{"formula": "(101) surface of α-cristobalite SiO2 with 4.9 F/nm²", "case": "ligand transfer F* + SiCl2(CH3)2 → Cl* + SiFCl(CH3)2, which hands Cl to a top Si atom (originally bonded to 3 O and 1 F), lateral cell area of 1.63 nm²", "xc": "transition-state theory on ωB97M-V//r2SCAN+rVV10 with a CCSD(T) cluster correction", "remark": "r2SCAN+rVV10 missed its lab check on barriers", "log10 of the rate per vacant site in s⁻¹ for barrier crossing from the gas phase, 1 Torr and 150 °C": -20.2, "log10 of the rate per vacant site in s⁻¹ for barrier crossing from the gas phase, 1 Torr and 250 °C": -16.3, "log10 of the rate per vacant site in s⁻¹ for barrier crossing from the gas phase, 1 Torr and 350 °C": -13.5, "common logarithm of the elementary-step rate constant in s⁻¹ at 150 °C, referenced to the adsorbed state": -13.1, "common logarithm of the elementary-step rate constant in s⁻¹ at 250 °C, referenced to the adsorbed state": -8.4, "common logarithm of the elementary-step rate constant in s⁻¹ at 350 °C, referenced to the adsorbed state": -5.2}
{"formula": "CH3-passivated Si(111) with one CH3 per outermost Si atom", "case": "etch step (*Si)3Si(CH3) + HF(g) → (*Si)2SiF(CH3) + *SiH (HF breaking the Si-Si back bond), periodic slab with a lateral area of 1.15 nm²", "xc": "transition-state theory on HSE06-D3(BJ)//r2SCAN+rVV10", "remark": "r2SCAN+rVV10 missed its lab check on barriers; a lower path may exist", "base-10 logarithm of the reaction rate in s⁻¹ per unoccupied site, starting from the gaseous reactant at 1 Torr and 25 °C": -37.6, "base-10 logarithm of the reaction rate in s⁻¹ per unoccupied site, starting from the gaseous reactant at 1 Torr and 250 °C": -20.3, "base-10 logarithm of the reaction rate in s⁻¹ per unoccupied site, starting from the gaseous reactant at 1 Torr and 600 °C": -11.0, "decadic logarithm of the barrier-crossing rate constant in s⁻¹ from the adsorbed state at 25 °C": -30.7}